DFT (PBEsol) gives cubic perovskite KNbO3 (-1.6% uniaxial strain along [111]) (remark: doubtful: the result may have an error that comes from the set-up or the analysis) an electron band mass of 0.39 m_0.
revPBE+D3(BJ) gives Li4NH (I41/a) (+2% biaxial strain in the (100) plane, other dimensions held) an electron band mass of 0.62 m_0.
DFT (PBEsol) predicts that AuCu2I3 (P3m1) has a V/N of 28.6 Å3/atom.
r2SCAN+D3(BJ) gives Se8Sn3Ta (P2/m) (+0.5% biaxial strain in the (010) plane) a calculated energy band gap of 0.00 eV.
DFT (PBEsol) predicts that AlGa3N4 (Amm2) (at 1.5 GPa) has a lattice constant a of 3.152 Å, a cell length b of 6.302 Å, a unit-cell parameter c of 8.904 Å, a calculated density of 5.486 g/cm³, an average nearest-neighbour interatomic distance of 1.913 Å and a mean N-site bond distance (CN = 4) of 1.929 Å.
DFT (PBEsol) predicts that InCoAu2Sn2 (Immm) (remark: without LO-TO splitting) has a highest phonon wavenumber at q = 0 (without LO–TO splitting) of 200 cm-1.
HSE06@PBE predicts that HfO6Pb2Zr (Cm) has a calculated energy band gap of 4.10 eV.
GW (G0W0 from PBEsol) predicts that wurtzite AlSb (P63mc) has a calculated energy band gap of 1.56 eV. In experiments on AlSb (F-43m), the band gap is 1.6 eV (300 K).
DFT (PBEsol) gives PbGe (F-43m) (-1.6% uniaxial strain along [111]) a V/N of 31.1 Å3/atom.
DFT (PBE) gives AuNiPdSn (P3m1) (-3% biaxial strain in the (11-20) plane, other dimensions held) a N(E) within ~0.2 eV of E_F of 0.467 states/eV per atom, an E_strain of 27.13 meV/atom and an average in-plane stress (σ_xx + σ_yy)/2 (tensile > 0) of -8.393 GPa.
WC predicts that PdPt (P4/mmm) (on the lattice of FePd) has a N(E) within ~0.2 eV of E_F of 1.505 states/eV per atom and an average electron speed at the Fermi level of 4.068 10⁵ m/s.
optB88-vdW gives Hf2N (P42/mnm) (at 8 GPa) a N(E) within ~0.2 eV of E_F of 0.427 states/eV per atom.
DFT (PBE) predicts that AlLuN3Y (Imm2) (at 4 GPa) has a V/N of 12.2 Å3/atom.
DFT (PBEsol) gives NV4 (Pm-3m) a N(E) within ~0.2 eV of E_F of 1.243 states/eV per atom.
PBE+D3(BJ) predicts that BaLi2 (P6/mmm) has a calculated energy band gap of 0.00 eV.
PBE0@PBE predicts that K2TaNbO6 (Fm-3m) has a calculated minimum vertical band gap of 4.338 eV.
DFT (PBEsol) predicts that an atomically thin sheet of CdMoO6Se (-3% biaxial strain in its plane) has an E_strain of 13.99 meV/atom and a mean normal membrane stress (tension positive) of -4.602 N/m.
LAK predicts that BaBi2Sn2 (P-3m1) (remark: doubtful) has a N(E) within ~0.2 eV of E_F of 0.436 states/eV per atom.
rSCAN predicts that AlCr2SbSe6 (R3) has an electron band mass of 0.52 m_0.
DFT (r2SCAN) predicts that BaFe2SnO6 (P4/mmm) (at 1.5 GPa) has a net magnetic moment μ of 0.73 μB/atom.
DFT (PBEsol) predicts that TaNbP2 (Imm2) (-1% biaxial strain in the (010) plane) has an E_strain of 3.586 meV/atom and an average in-plane stress (σ_xx + σ_yy)/2 (tensile > 0) of -3.474 GPa.
DFT (PBE) gives CoGe (R-3m) a N(E) within ~0.2 eV of E_F of 0.814 states/eV per atom, an average electron speed at the Fermi level of 3.519 10⁵ m/s, a spin polarization near E_F of -22.46 % and a largest local magnetic moment (spin contribution) of 0.287 Bohr magnetons.
DFT (LDA) gives NiSi2 (Fm-3m) (-0.8% uniaxial strain along [001]) a calculated density of 4.955 g/cm³, an average nearest-neighbour interatomic distance of 2.321 Å, a smallest first-neighbour distance of nickel of 2.321 Å, a longest Ni–neighbour distance in the first coordination sphere of 2.321 Å and a strain averaged over the two transverse directions of 0.334 %. In experiments on unstrained NiSi2 (cubic, Fm-3m), the density is 4.803 g/cm³.
DFT (PBE) gives GaLaO6Sc2 (R3) (-3.6% biaxial strain in the (10-10) plane) a unit-cell parameter c of 13.72 Å, a calculated density of 5.538 g/cm³, an average nearest-neighbour interatomic distance of 2.031 Å, a smallest first-neighbour distance of scandium of 2.022 Å, a longest Sc–neighbour distance in the first coordination sphere of 2.217 Å and an ε_⊥ (normal to the (10-10) plane) of 3.243 %.